Simulation summary

ScOs3B4 (space group Cmcm), r2SCAN-relaxed structure, a < c < b by GGA-PBEsol => mean Fermi velocity v_F 4.01 ×10⁵ m/s
RhAs (space group Pnma), r²SCAN meta-GGA geometry, axes labelled c, a, b from longest to shortest by HSE06 => mean Fermi velocity v_F 5.28 ×10⁵ m/s
NbNiP (space group Pnma), r²SCAN meta-GGA geometry, axes labelled c, a, b from longest to shortest by HSE06 => mean Fermi velocity v_F 5.38 ×10⁵ m/s
La3Pd4Ge4 (space group Immm), r2SCAN-optimized geometry with lattice parameters a < b < c by LAK => mean Fermi velocity v_F 4.35 ×10⁵ m/s
CaGe (space group Cmcm), r2SCAN-relaxed structure, c < a < b by HSE06 => mean Fermi velocity v_F 6.15 ×10⁵ m/s
γ-CuBe, crystal structure from r2SCAN by r²SCAN => mean Fermi velocity v_F 12.3 ×10⁵ m/s
YMgIn (space group P-62m), crystal structure from r2SCAN by GGA-PBEsol => mean Fermi velocity v_F 4.36 ×10⁵ m/s
WAl12 (space group Im-3), crystal structure from r2SCAN by GGA-PBEsol => mean Fermi velocity v_F 5.80 ×10⁵ m/s